{"compound": "CuSnVS4", "space_group": "Imma", "method": "r²SCAN", "average Bader charge of Cu [e]": 0.61, "average Bader charge of Sn [e]": 1.65, "average Bader charge of V [e]": 1.54, "average Bader charge of S [e]": -0.95}
{"compound": "MgPd2Au8", "space_group": "Immm", "method": "r²SCAN", "average Bader charge of Mg [e]": 1.66, "average Bader charge of Pd [e]": 0.06, "average Bader charge of Au [e]": -0.22}
{"compound": "PaTc2Al", "space_group": "P4/mmm", "method": "r²SCAN", "average Bader charge of Pa [e]": 1.03, "average Bader charge of Tc [e]": -1.06, "average Bader charge of Al [e]": 1.10}
{"compound": "Rb2AgCu2F7", "space_group": "I4/mmm", "method": "r2SCAN+U", "average Bader charge of Rb [e]": 0.90, "average Bader charge of Ag [e]": 0.82, "average Bader charge of Cu [e]": 1.45, "average Bader charge of F [e]": -0.79}
{"compound": "Ca2Pt4Zn3In", "space_group": "P-4m2", "method": "r²SCAN", "average Bader charge of Ca [e]": 1.48, "average Bader charge of Pt [e]": -1.13, "average Bader charge of Zn [e]": 0.33, "average Bader charge of In [e]": 0.61}
{"compound": "Te2Se", "space_group": "P63/mmc", "method": "r2SCAN+rVV10", "average Bader charge of Te [e]": 0.24, "average Bader charge of Se [e]": -0.49}
{"compound": "Sc3RhO", "space_group": "Cmcm", "method": "r²SCAN", "average Bader charge of Sc [e]": 1.41, "average Bader charge of Rh [e]": -2.57, "average Bader charge of O [e]": -1.54}
{"compound": "CrIrBr6", "space_group": "C2", "method": "r2SCAN+U+rVV10", "average Bader charge of Cr [e]": 1.47, "average Bader charge of Ir [e]": 0.69, "average Bader charge of Br [e]": -0.36}
{"compound": "BaMg5Ge2", "space_group": "Immm", "method": "r²SCAN", "average Bader charge of Ba [e]": 1.15, "average Bader charge of Ge [e]": -3.11}
{"compound": "Mg4In5Bi2", "space_group": "P-1", "method": "r²SCAN", "average Bader charge of Mg [e]": 1.43, "average Bader charge of In [e]": -0.70, "average Bader charge of Bi [e]": -1.09}
{"compound": "Ru3ZnAl4", "space_group": "P4/mmm", "method": "r²SCAN", "average Bader charge of Ru [e]": -2.46, "average Bader charge of Zn [e]": -0.42, "average Bader charge of Al [e]": 1.95}
{"compound": "CrRu6Al5", "space_group": "Cmmm", "method": "r²SCAN", "average Bader charge of Cr [e]": 0.90, "average Bader charge of Ru [e]": -1.88, "average Bader charge of Al [e]": 2.07}
{"compound": "Pd5Ag2Bi2", "space_group": "C2/m", "method": "r²SCAN", "average Bader charge of Pd [e]": -0.22, "average Bader charge of Ag [e]": 0.07, "average Bader charge of Bi [e]": 0.48}
{"compound": "Ti6In2C", "space_group": "Fm-3m", "method": "r²SCAN", "average Bader charge of Ti [e]": 0.92, "average Bader charge of In [e]": -1.61, "average Bader charge of C [e]": -2.29}
{"compound": "C8H10O2", "space_group": "P21/c", "method": "r2SCAN+rVV10", "average Bader charge of C [e]": 0.18, "average Bader charge of H [e]": 0.10, "average Bader charge of O [e]": -1.25}
{"compound": "La7Pt5In6Ge3", "space_group": "P-6", "method": "r²SCAN", "average Bader charge of La [e]": 1.50, "average Bader charge of Pt [e]": -1.49, "average Bader charge of In [e]": -0.10, "average Bader charge of Ge [e]": -0.82}
{"compound": "NiCrCl6", "space_group": "P-31m", "method": "r2SCAN+U+rVV10", "average Bader charge of Ni [e]": 1.14, "average Bader charge of Cr [e]": 1.67, "average Bader charge of Cl [e]": -0.47}
{"compound": "Ca2Ni4InSi3", "space_group": "P-4m2", "method": "r²SCAN", "average Bader charge of Ca [e]": 1.39, "average Bader charge of Ni [e]": -0.63, "average Bader charge of In [e]": 0.20, "average Bader charge of Si [e]": -0.15}
{"compound": "Tl2Ni(H2P2O7)2·2H2O", "space_group": "P-1", "method": "r2SCAN+U+rVV10", "average Bader charge of Tl [e]": 0.87, "average Bader charge of Ni [e]": 1.44, "average Bader charge of H [e]": 0.66, "average Bader charge of P [e]": 3.87, "average Bader charge of O [e]": -1.49}
{"compound": "rock-salt strontium telluride", "space_group": "Fm-3m", "method": "r2SCAN+rVV10", "average Bader charge of Sr [e]": 1.49, "average Bader charge of Te [e]": -1.49}
{"compound": "Sr2Pd6Sb", "space_group": "C2/m", "method": "r²SCAN", "average Bader charge of Sr [e]": 1.38, "average Bader charge of Pd [e]": -0.50, "average Bader charge of Sb [e]": 0.22}
{"compound": "Sr2YIrO6", "space_group": "Fm-3m", "method": "r²SCAN", "average Bader charge of Sr [e]": 1.65, "average Bader charge of Y [e]": 2.17, "average Bader charge of Ir [e]": 2.10, "average Bader charge of O [e]": -1.26}
{"compound": "Cs2AgAsSe4", "space_group": "P-1", "method": "r2SCAN+rVV10", "average Bader charge of Cs [e]": 0.80, "average Bader charge of Ag [e]": 0.30, "average Bader charge of As [e]": 0.66, "average Bader charge of Se [e]": -0.64}
{"compound": "Cs2NaCmAt6", "space_group": "Fm-3m", "method": "r2SCAN+rVV10", "average Bader charge of Cs [e]": 0.86, "average Bader charge of Na [e]": 0.85, "Bader partial charge averaged over Cm sites [e]": 1.69, "average Bader charge of At [e]": -0.71}